Calculated properties

CrP$_{4}$ (chromium tetraphosphide) (#9)
functional: r2SCAN meta-GGA
3d orbital population per Cr atom (occupied states): 5.3
centre of gravity of the occupied Cr 3d states with respect to the Fermi energy: -2.38 eV
3p orbital population per P atom (occupied states): 3.4
centre of gravity of the occupied P 3p states with respect to the Fermi energy: -4.94 eV

Ni5 Ti1 Zn2 (#139)
functional: r2SCAN meta-GGA
3d orbital population per Ti atom (occupied states): 3.0
centre of gravity of the occupied Ti 3d states with respect to the Fermi energy: -2.55 eV
3d orbital population per Ni atom (occupied states): 8.9
centre of gravity of the occupied Ni 3d states with respect to the Fermi energy: -1.86 eV
3d orbital population per Zn atom (occupied states): 10
centre of gravity of the occupied Zn 3d states with respect to the Fermi energy: -7.42 eV

stannite-type Cu$_{2}$HgGeS$_{4}$
functional: r2SCAN meta-GGA
3d orbital population per Cu atom (occupied states): 9.7
Cu 3d-band center vs. VBM (occupied states): -1.87 eV
5d orbital population per Hg atom (occupied states): 10
Hg 5d-band center vs. VBM (occupied states): -7.36 eV
4s orbital population per Ge atom (occupied states): 1.3
Ge 4s-band center vs. VBM (occupied states): -10.90 eV

ScV6Sn4 (R-3m)
functional: r2SCAN meta-GGA
5p orbital population per Sn atom (occupied states): 3.1
centre of gravity of the occupied Sn 5p states with respect to the Fermi energy: -3.14 eV

Cu1 La1 Sn3 (#65)
functional: r2SCAN meta-GGA
5s orbital population per Sn atom (occupied states): 1.4
centre of gravity of the occupied Sn 5s states with respect to the Fermi energy: -7.88 eV
5p orbital population per Sn atom (occupied states): 2.7
centre of gravity of the occupied Sn 5p states with respect to the Fermi energy: -3.21 eV

C$_{14}$H$_{18}$Br$_{2}$N$_{2}$S$_{2}$ (#2)
functional: r2SCAN+rVV10
3p orbital population per S atom (occupied states): 3.7
S 3p-band center vs. VBM (occupied states): -3.95 eV
4p orbital population per Br atom (occupied states): 5.0
Br 4p-band center vs. VBM (occupied states): -3.15 eV

KSnCl$_{3}$ (potassium trichlorostannate) (#161)
functional: r2SCAN+rVV10
3p orbital population per K atom (occupied states): 6.0
K 3p-band center vs. VBM (occupied states): -12.49 eV
5s orbital population per Sn atom (occupied states): 1.9
Sn 5s-band center vs. VBM (occupied states): -4.41 eV
5p orbital population per Sn atom (occupied states): 1.5
3p orbital population per Cl atom (occupied states): 5.5

Bi1 F1 Mg1 O2 (#11)
functional: r2SCAN meta-GGA
2p orbital population per F atom (occupied states): 5.8
F 2p-band center vs. VBM (occupied states): -2.94 eV

Ba1 Hg2 Na6 (#123)
functional: r2SCAN meta-GGA
5p orbital population per Ba atom (occupied states): 6.0
centre of gravity of the occupied Ba 5p states with respect to the Fermi energy: -14.61 eV
5d orbital population per Hg atom (occupied states): 10
centre of gravity of the occupied Hg 5d states with respect to the Fermi energy: -7.56 eV

VMo2CoP4 (P-3m1)
functional: r2SCAN meta-GGA
3d orbital population per V atom (occupied states): 4.1
centre of gravity of the occupied V 3d states with respect to the Fermi energy: -2.21 eV
4d orbital population per Mo atom (occupied states): 5.4
centre of gravity of the occupied Mo 4d states with respect to the Fermi energy: -3.35 eV
3d orbital population per Co atom (occupied states): 8.0
centre of gravity of the occupied Co 3d states with respect to the Fermi energy: -2.40 eV

CaPd3 (R-3m)
functional: r2SCAN meta-GGA
4d orbital population per Pd atom (occupied states): 9.4
centre of gravity of the occupied Pd 4d states with respect to the Fermi energy: -2.59 eV

B1 Cu1 S2 (#4)
functional: r2SCAN meta-GGA
3d orbital population per Cu atom (occupied states): 9.7
Cu 3d-band center vs. VBM (occupied states): -2.01 eV
2p orbital population per B atom (occupied states): 2.3
3p orbital population per S atom (occupied states): 4.5
S 3p-band center vs. VBM (occupied states): -4.25 eV

In5 La1 Pt2 (#71)
functional: r2SCAN meta-GGA
5s orbital population per In atom (occupied states): 1.1
centre of gravity of the occupied In 5s states with respect to the Fermi energy: -6.15 eV
5p orbital population per In atom (occupied states): 2.1
centre of gravity of the occupied In 5p states with respect to the Fermi energy: -3.73 eV

Sn2TeSe (R-3m)
functional: r2SCAN+rVV10
5s orbital population per Sn atom (occupied states): 1.9
centre of gravity of the occupied Sn 5s states with respect to the Fermi energy: -6.63 eV
5p orbital population per Sn atom (occupied states): 1.9
5s orbital population per Te atom (occupied states): 1.8
centre of gravity of the occupied Te 5s states with respect to the Fermi energy: -11.90 eV
5p orbital population per Te atom (occupied states): 4.3

Pd3Te4 (C2/m)
functional: r2SCAN meta-GGA
4d orbital population per Pd atom (occupied states): 9.2
centre of gravity of the occupied Pd 4d states with respect to the Fermi energy: -3.50 eV
5s orbital population per Te atom (occupied states): 1.9
centre of gravity of the occupied Te 5s states with respect to the Fermi energy: -11.82 eV
5p orbital population per Te atom (occupied states): 4.1
centre of gravity of the occupied Te 5p states with respect to the Fermi energy: -3.65 eV

In5 Se1 (#12)
functional: r2SCAN meta-GGA
5s orbital population per In atom (occupied states): 1.3
centre of gravity of the occupied In 5s states with respect to the Fermi energy: -4.93 eV
5p orbital population per In atom (occupied states): 1.7
centre of gravity of the occupied In 5p states with respect to the Fermi energy: -3.45 eV
4p orbital population per Se atom (occupied states): 4.4
centre of gravity of the occupied Se 4p states with respect to the Fermi energy: -3.68 eV